First-principles data

## an adlayer of C2H4 on Rh(211), 1.07 nm² cell
r²SCAN+rVV10//rev-vdW-DF2 results
remark: a forced packing, past saturation; the slab's lower magnetic state isn't used
average adsorption energy per adsorbate at a coverage of 7.5 nm⁻² (negative if bound): -1.03 eV

## overlayer of AlCl on Al-terminated Al3Ta(110), 1.4 nm² cell
r²SCAN+rVV10//rev-vdW-DF2 results
remark: not checked against measurements
average adsorption energy per adsorbate at a coverage of 4.3 nm⁻² (negative if bound): -2.36 eV
average adsorption energy per adsorbate at a coverage of 5.7 nm⁻² (negative if bound): -2.37 eV
average adsorption energy per adsorbate at a coverage of 8.6 nm⁻² (negative if bound): -2.35 eV
average adsorption energy per adsorbate at a coverage of 10.0 nm⁻² (negative if bound): -2.22 eV
average adsorption energy per adsorbate at a coverage of 12.9 nm⁻² (negative if bound): -1.81 eV

## an adlayer of AlF on Al/Ni-terminated NiAl(110), 0.94 nm² cell
rev-vdW-DF2 results
remark: not checked against measurements
average adsorption energy per adsorbate at a coverage of 1.1 nm⁻² (negative if bound): -2.16 eV
average adsorption energy per adsorbate at a coverage of 8.5 nm⁻² (negative if bound): -2.43 eV
average adsorption energy per adsorbate at a coverage of 9.6 nm⁻² (negative if bound): -2.39 eV
average adsorption energy per adsorbate at a coverage of 10.7 nm⁻² (negative if bound): -2.35 eV

## C6H6 adsorbate layer on the mixed Mo–N termination of β-Mo2N(001), 1.08 nm² cell
RPBE//rev-vdW-DF2 results
remark: not checked against measurements; at best metastable in rev-vdW-DF2; a forced packing, past saturation
average adsorption energy per adsorbate at a coverage of 3.7 nm⁻² (negative if bound): 1.13 eV

## an adlayer of NO on Al/Rh-terminated RhAl(110), 1.01 nm² cell
rev-vdW-DF2 results
remark: not checked against measurements; lies above a mixture of thinner and denser layers in rev-vdW-DF2
average adsorption energy per adsorbate at a coverage of 8.9 nm⁻² (negative if bound): -1.48 eV
average adsorption energy per adsorbate at a coverage of 9.9 nm⁻² (negative if bound): -1.46 eV

## CO overlayer on Mo(111), 1.2 nm² cell
r²SCAN+rVV10//rev-vdW-DF2 results
remark: the surface itself rearranges
average adsorption energy per adsorbate at a coverage of 19.1 nm⁻² (negative if bound): -1.13 eV

## CO adlayer on the Si-terminated PtSi(011) surface (axes b < a < c), 1.58 nm² cell
RPBE//rev-vdW-DF2 results
remark: not checked against measurements; at best metastable in rev-vdW-DF2; lies above a mixture of thinner and denser layers in rev-vdW-DF2
average adsorption energy per adsorbate at a coverage of 10.1 nm⁻² (negative if bound): 0.14 eV

## NO overlayer on Ni(111), 0.85 nm² cell
RPBE//rev-vdW-DF2 results
remark: not checked against measurements
average adsorption energy per adsorbate at a coverage of 14.2 nm⁻² (negative if bound): -1.31 eV
average adsorption energy per adsorbate at a coverage of 15.3 nm⁻² (negative if bound): -1.14 eV

## an adlayer of CH3 on Al-terminated Al3Ti(110), 1.4 nm² cell
r²SCAN+rVV10//rev-vdW-DF2 results
remark: not checked against measurements
average adsorption energy per adsorbate at a coverage of 0.7 nm⁻² (negative if bound): -1.76 eV
average adsorption energy per adsorbate at a coverage of 4.3 nm⁻² (negative if bound): -1.81 eV
average adsorption energy per adsorbate at a coverage of 5.7 nm⁻² (negative if bound): -1.78 eV

## adlayer of tmeda on Ni/Si-terminated NiSi(010) (axes b < a < c), 1.16 nm² cell, tmeda: tetramethylethylenediamine
RPBE//rev-vdW-DF2 results
remark: not checked against measurements; a wider cell binds a lone adsorbate more strongly
average adsorption energy per adsorbate at a coverage of 0.9 nm⁻² (negative if bound): 0.38 eV

## NH3 overlayer on Cu(111), 0.9 nm² cell
optB88-vdW//rev-vdW-DF2 results
remark: at best metastable in rev-vdW-DF2
average adsorption energy per adsorbate at a coverage of 5.5 nm⁻² (negative if bound): -0.39 eV

## (112) facet of tetragonal WSi2, Si-terminated, with adsorbed NO, 1.24 nm² cell
rev-vdW-DF2 results
remark: not checked against measurements; the surface itself rearranges; lies above a mixture of thinner and denser layers in rev-vdW-DF2
average adsorption energy per adsorbate at a coverage of 8.0 nm⁻² (negative if bound): -2.39 eV

## an adlayer of NO on Si-terminated TiSi(210) (axes b < c < a), 0.97 nm² cell
optB88-vdW//rev-vdW-DF2 results
remark: not checked against measurements; the surface itself rearranges; at best metastable in rev-vdW-DF2; lies above a mixture of thinner and denser layers in rev-vdW-DF2
average adsorption energy per adsorbate at a coverage of 8.2 nm⁻² (negative if bound): -2.48 eV
average adsorption energy per adsorbate at a coverage of 10.3 nm⁻² (negative if bound): -2.22 eV

## an adlayer of vtms on Al-terminated θ-CuAl2(001), 1.46 nm² cell, vtms: vinyltrimethylsilane, SiC5H12
optB88-vdW//rev-vdW-DF2 results
remark: not checked against measurements
average adsorption energy per adsorbate at a coverage of 0.7 nm⁻² (negative if bound): -1.58 eV
average adsorption energy per adsorbate at a coverage of 1.4 nm⁻² (negative if bound): -1.66 eV
average adsorption energy per adsorbate at a coverage of 2.1 nm⁻² (negative if bound): -1.64 eV
average adsorption energy per adsorbate at a coverage of 2.7 nm⁻² (negative if bound): -1.69 eV

## an adlayer of PF3 on Mo/Si-terminated tetragonal MoSi2(110), 1.25 nm² cell
r²SCAN+rVV10//rev-vdW-DF2 results
remark: not checked against measurements
average adsorption energy per adsorbate at a coverage of 5.6 nm⁻² (negative if bound): -2.13 eV

## an adlayer of C2H4 on Si-terminated IrSi(011) (axes b < a < c), 1.57 nm² cell
rev-vdW-DF2 results
remark: not checked against measurements; at best metastable in rev-vdW-DF2; a forced packing, past saturation
average adsorption energy per adsorbate at a coverage of 7.0 nm⁻² (negative if bound): -0.68 eV